[r2SCAN meta-GGA] rearranged a-Si3N4 + F + NH system, one impact of a neutral 35 eV Ar atom, incident along the normal, aimed at a point 0.1 Å from the highest Si atom, on a line that passes 0.69 Å from F 0.6 Å above the top and 0.10 Å from Si 0.8 Å below the top, slab at 0 K (remark: not checked against measurements; a longer run might end differently; one trajectory, not a mean; a learned potential made the glass): lasting energy change (of the relaxed slab and whatever left it, at rest, over the untouched slab and the free projectile) = 2.76 eV
[r2SCAN meta-GGA] amorphous ternary oxide containing gallium and zinc in a mole ratio of 2 to 1, Zn atom (with a share of the trapped electrons; neighbours O at 1.94, 1.96 and 2.25 Å; nearest metal Zn at 2.42 Å; 1.64 Å from the defect) at an O vacancy (charge 0; the missing O was bonded to 2 Ga and 2 Zn; nearest metals Zn at 1.6 Å, Zn at 1.6 Å, Ga at 1.9 Å, Ga at 2.5 Å and Ga at 3.5 Å) (remark: such values missed their lab check; a learned potential made the glass): quadrupole coupling C_Q of ⁶⁷Zn = 25.7 MHz, field-gradient asymmetry η = 0.26
[DD-r2SCAN] zinc-blende GaAs (F-43m), Ru on Ga's site, in its lowest form at each charge (remark: the spin is unsure): transition level above valence band (0/-1) = 1.09 eV, pressure coefficient of the transition level's height above the valence band (0/-1) = 12 meV/GPa, pressure coefficient of the transition level's depth below the conduction band (0/-1) = 102 meV/GPa
[r2SCAN meta-GGA] amorphous InGaZnO4, In atom (bonded to 5 O; 2.73 Å from the defect) at an O vacancy with one H 2.7 Å away (charge -1; as H on metal; the missing O was bonded to 1 In and 3 Zn; the metals nearest to the vacant site are In at 1.4 Å, Zn at 2.2 Å, Zn at 2.4 Å, Zn at 3.0 Å and In at 3.2 Å) (remark: such values missed their lab check, which had only other elements; a learned potential made the glass; metals trap two of the electrons, and in HSE06 such forms are almost never as stable as charge +1; includes a lasting rearrangement of the glass): quadrupole coupling C_Q of ¹¹⁵In = 273 MHz, field-gradient asymmetry η = 0.72
[LAK on r2SCAN geometries] amorphous mixed oxide of indium, gallium and zinc in the atomic proportions 3:2:1, Ga atom (bonded to 4 O; 2.40 Å from the defect) at an O vacancy holding two H (charge +2; as one H on metal and a hydroxyl; the missing O was bonded to 1 In, 1 Ga and 1 Zn; nearest metals Zn at 1.9 Å, Ga at 1.9 Å, In at 2.3 Å, Ga at 3.3 Å and In at 3.7 Å) (remark: such values missed their lab check; a learned potential made the glass): quadrupole coupling C_Q of ⁷¹Ga = -19.7 MHz
[LAK on r2SCAN geometries] amorphous ternary oxide containing gallium and zinc in a mole ratio of 1 to 2, O atom (bonded to 1 Ga and 2 Zn; to 1 Ga and 3 Zn without the defect; 3.46 Å from the defect) at an O vacancy holding two H (charge 0; as two H on metals; the missing O was bonded to 1 Ga and 3 Zn; nearest metals Zn at 2.0 Å, Ga at 2.2 Å, Zn at 2.3 Å, Zn at 2.3 Å and Ga at 3.3 Å) (remark: such values missed their lab check; a learned potential made the glass): quadrupole coupling C_Q of ¹⁷O = -2.38 MHz
[r2SCAN meta-GGA] wurtzite GaN (P63mc), In on Ga's site next to interstitial H, net spin 1 μB at charge 0 and 0 μB at charge -1, in a metastable form at charge 0 (remark: one charge is never the lowest (negative U); the pair isn't bound at some charges; such energies were too low in their lab check): vertical emission energy if radiative (electron capture at charge 0) = 0.15 eV, vertical photoionization energy (electron release from charge -1) = 1.62 eV, vertical emission energy if radiative (hole capture at charge -1) = 0.74 eV, vertical photoionization energy (hole release from charge 0) = 2.22 eV
[r2SCAN+rVV10] MoO2Cl2-adsorbed hydroxylated m-ZrO2 (001) surface, 7.5 bridging OH groups/nm², coverage 0.93 per nm², intact (remark: partly dissociated, with a bond stretched by over 18%; distant slab atoms move, so it may depend on the cell's size): shortest bond from adsorbate Cl to surface Zr = 2.67 Å, shortest bond from adsorbate Mo to surface O = 1.94 Å, shortest bond from adsorbate O to surface Zr = 2.32 Å, largest change in Mo-Cl bond length on adsorption = 0.447 Å, largest change in Mo-O bond length on adsorption = 0.072 Å
[HSE06-D3(BJ)//r2SCAN+rVV10 with a ωB97M-V cluster correction] Ge(100)(2×1) with two H atoms per dimer (one on each Ge), etch step (*Ge)2GeBr2 → the surface without it + GeBr2(g) (GeBr2 leaving; once the site has reacted with 1 HBr), 1.28 nm² cell (remark: r2SCAN+rVV10 missed its lab check on desorption): reaction energy (to the separated products) = 2.91 eV
[r2SCAN meta-GGA] NbC (Fm-3m), interstitial F, F takes a site of C and pushes that atom out, under 1 bar of F2, if no compound forms (remark: not checked against measurements; the defect's cell may have distorted, which slightly raises its energy): log10 of the solubility in F atoms per host atom (100 °C) = -20.2, log10 of the solubility in F atoms per host atom (400 °C) = -12.4, log10 of the solubility in F atoms per host atom (800 °C) = -8.7
[RPBE//rev-vdW-DF2] MoF6 adsorbed on Mo(321) precovered with 10.8 NH per nm², 1.11 nm² cell (remark: the same calculation in rev-vdW-DF2 missed its lab check on clean surfaces): adsorption energy (negative if bound) = -1.76 eV
[binary-encounter-Bethe (BEB) theory on G0W0 levels//ωB97X-D3(BJ)] gaseous InMe(nBu), name: butyl(methyl)indium (remark: not checked against measurements): electron energy at the peak of the ionization cross section = 70 eV
[HISS] S on O's site near the interface of amorphous HfO2 on monolayer WS2, 1.3 Å into the amorphous HfO2 from interface 1, at a site bonded to 3 Hf, Fermi level at the VBM of monolayer WS2, against orthorhombic S8 and O2 molecules (remark: one site in one model; not checked against measurements): formation energy (charge +1) = 2.52 eV, formation energy (charge 0) = 2.81 eV
[HSE06 hybrid DFT] monoclinic (P21/c) HfO2 with Sr on 6.25% of the cation sites and Mo on 6.25% of the cation sites, stress-free, one quasi-random Hf28Sr2Mo2O64 cell (remark: not checked against measurements): mean optical permittivity = 4.33
[PBEsol on r2SCAN geometries] AuAl2 (Fm-3m), vanadium dopant on an Al site, rich limits set by the pure elements or spontaneous vacancies, ignoring other compounds (remark: not checked against measurements): solution energy (Au-rich, V from bulk V) = 1.01 eV, solution energy (Al-rich, V from bulk V) = 1.69 eV
[r2SCAN meta-GGA] indium interstitial near the heterointerface of an amorphous Al2O3 film on amorphous InGaZn4O7, 0.7 Å into the amorphous InGaZn4O7 from interface 2, bonded to 5 O at charge +3, bonded to 5 O at charge +1, Fermi level at the VBM of amorphous InGaZn4O7, against tetragonal In (remark: one site in one model; includes a wider rearrangement of the stack; the defect moves or rebonds away from this site; not checked against measurements): formation energy (charge +2) = -0.45 eV, formation energy (charge +1) = -0.86 eV
[PW6B95-D3(BJ)//ωB97X-D3(BJ)] the reactant complex of the gas-phase protolysis TaH3Cp2 + CH3CH2OH → TaH2(CH3CH2O)Cp2 + H2, singlet (remark: not checked against measurements): enthalpy at 298 K relative to the separated reactants = -27.2 kJ/mol
[LAK on r2SCAN geometries] amorphous ternary oxide containing gallium and zinc in a mole ratio of 5 to 1, O atom (bonded to 3 Ga at 1.86 to 1.98 Å), defect-free, quenched sample 4 (remark: such values missed their lab check; a learned potential made the glass): quadrupole coupling C_Q of ¹⁷O = 5.76 MHz
[DD-PBE0 on HSE06 geometries] tetragonal rutile SnO2, Ag dopant on a Sn site, charge -1, spin 1, about D2h symmetry, nucleus: Ag with 6 O at 2.12 to 2.14 Å, part of the defect and with the most spin: net spin on the atom (in its Voronoi cell) = 0.890 electrons
[r2SCAN meta-GGA] amorphous mixed oxide of indium, gallium and zinc in the atomic proportions 5:1:6, In atom (with a share of the trapped electrons; neighbours O at 2.10, 2.42, 2.48, 2.49 and 2.56 Å; nearest metal Zn at 2.52 Å; 2.66 Å from the defect) at interstitial H (charge -1; as a hydroxyl; nearest metals Zn at 2.3 Å, Zn at 2.6 Å, In at 2.7 Å, In at 2.9 Å and In at 2.9 Å) (remark: a learned potential made the glass; it may ionize in a larger cell; metals trap two of the electrons, and in HSE06 such forms are almost never as stable as charge +1; includes a lasting rearrangement of the glass): gain of s electrons in the atom's sphere (relative to the same atom without the defect) = 0.21
[r2SCAN meta-GGA] amorphous ternary oxide containing indium and zinc in a mole ratio of 1 to 2, O atom (bonded to 2 In and 2 Zn; 2.53 Å from the defect) at an O vacancy (charge +2; the missing O was bonded to 1 In and 3 Zn; nearest metals Zn at 1.8 Å, In at 2.5 Å, Zn at 2.5 Å, Zn at 2.6 Å and In at 3.3 Å) (remark: such values missed their lab check; a learned potential made the glass; includes a lasting rearrangement of the glass): quadrupole coupling C_Q of ¹⁷O = 3.44 MHz, field-gradient asymmetry η = 0.70
[rev-vdW-DF2] hydroxylated hexagonal La2O3(0001) surface with 10.0 OH/nm², band of the O-H stretch of weakly hydrogen-bonded OH bonded to three La (the lower in wavenumber of 2 such; one mode per cell) at the reacting site before the step O-HfCl3* + H2O → O-HfCl2(OH)* + HCl (earlier: HfCl4 binds at O-H and loses Cl as HCl), 1.2 nm² cell (remark: not checked against measurements; one of several forms of this termination): infrared intensity (per cell, field normal to the surface) = 30 km/mol
[RPBE on r2SCAN geometries] Mo3Al (Pm-3n): energy of formation = -0.23 eV per atom
[rev-vdW-DF2] splitting of adsorbed cyclo[CH(SiCl3)CHCHCHCH] into surface-bound cyclopentadienyl and SiCl3 on the silicon-terminated (210) face of HfSi (lattice constants b < c < a) (remark: not checked against measurements): reaction energy (each species adsorbed separately) = -2.14 eV
[RPBE on rescaled r2SCAN geometries] TiAlN2 (I4_1/amd), one Cl atom captured by the Al monovacancy, Cl next to 6 N and 3 Ti and 1 Al, one Ti atom moved from its own site to a site of Al (remark: not checked against measurements; the small cell strains the interstitial, raising its energy; the lone vacancy reconstructs, with one Ti atom moved from its own site to a site of Al): binding energy of interstitial Cl to the vacancy (positive if they attract, without zero-point energy) = 1.34 eV, binding energy of interstitial Cl to the vacancy (positive if they attract, with zero-point energy from r2SCAN) = 1.33 eV
[harmonic transition-state theory on RPBE//rev-vdW-DF2] reaction NiCp(NO)* + H* → Ni(NO)* + CpH* on Ni-terminated δ-Ni2Si(100) (axes b < a < c) precovered with 7.6 H per nm², 1.05 nm² cell (remark: the layer rearranges into a higher form than its reference, and a lower one may exist; the surface itself rearranges; the barrier may be too low, as DFT didn't follow the whole path; DFT didn't follow the whole path; may be too fast, as any rise to the separated fragments isn't counted): log10 of the forward rate constant in s⁻¹ (200 °C, per site at unit coverages) = 2.1, log10 of the forward rate constant in s⁻¹ (300 °C, per site at unit coverages) = 3.9, log10 of the forward rate constant in s⁻¹ (400 °C, per site at unit coverages) = 5.2
[HSE06-D3(BJ)//r2SCAN+rVV10] H-covered Si(001)-2×1, reaction Ga(CH3)3(g) + H* → Ga(CH3)2* + CH4(g) (exchange with a surface group; the two bonds swap partners) at a surface Ge atom next to Si, 2.36 nm² cell (remark: not checked against measurements): adsorption energy before reaction (negative if bound) = -0.54 eV, reaction energy (from the separated reactants to the separated products) = -1.25 eV, reaction energy (from the separated reactants to the adsorbed products, before desorption) = -1.43 eV, desorption energy of the gaseous product = 0.17 eV
[HSE06 ΔSCF on r2SCAN geometries] amorphous In-Ga-Zn oxide (In:Ga:Zn = 2:1:1), O atom (neighbours Zn at 1.85 Å (which has 4 O), Zn at 1.97 Å (4 O), In at 2.19 Å (5 O), Zn at 2.28 Å (5 O); 2.81 Å from the defect) at an O vacancy with one H 2.2 Å away (charge -1; as H on metal; the missing O was bonded to 1 In and 2 Ga; the metals nearest to the vacant site are Ga at 1.0 Å, Ga at 1.8 Å, In at 2.7 Å, In at 3.0 Å and Zn at 3.4 Å) (remark: not checked against measurements; a learned potential made the glass; metals trap two of the electrons, and in HSE06 such forms are almost never as stable as charge +1; without the cell's charged background, about 0.2 eV higher per unit of positive charge): core-level O 1s binding-energy shift (relative to its element's mean in the defect-free film) = -0.26 eV
[HSE06-D3(BJ)//r2SCAN+rVV10 with a ωB97M-V cluster correction] hydroxylated (101) face of α-cristobalite (SiO2) bearing 4.9 Q³ silanols per nm², etch step (*CH2)SiF3 + HF(g) → *CH3 + SiF4(g) (HF breaking the last Si-C back bond), 1.63 nm² cell (remark: not checked against measurements): adsorption energy before reaction (negative if bound) = -0.58 eV, reaction energy (from the separated reactants to the separated products) = -1.00 eV, reaction energy (from the separated reactants to the adsorbed products, before desorption) = -1.21 eV, desorption energy of the gaseous product = 0.21 eV
[HSE06 hybrid DFT] oxygen interstitial near the heterointerface of an amorphous HfO2 film on amorphous InGa3Zn2O8, 0.0 Å into the amorphous HfO2 from interface 2, bonded to 2 O at charge +2, bonded to 2 Hf + 1 In + 1 Zn at charge -2 (remark: one site in one model; the glass itself may hold the carrier; its depth differs with its charge; this method missed its lab check; includes rebonding): mass-weighted displacement ΔQ between the charge states (+2/+1) = 11.0 amu^½ Å
[r2SCAN meta-GGA] 4H-SiC, complex formed by the O interstitial and a Cl dopant on a C site, 4H polytype, charge +1, Cs symmetry, local vibrational mode: the only one, an asymmetric Si-O-Si stretch (remark: the structure may be metastable in r2SCAN; may depend on the cell's size and k-points): harmonic wavenumber = 1087 cm-1, harmonic wavenumber (¹⁸O in place of ¹⁶O at the defect's O) = 1045 cm-1
[GGA-PBEsol] HfSiO4 (I41/amd), interstitial K, in the lowest form on its migration path (remark: not checked against measurements): relaxation volume (charge +1, Fermi level at the valence band top) = 14.4 Å³, relaxation volume (charge +1, Fermi level at the conduction band bottom) = 18.0 Å³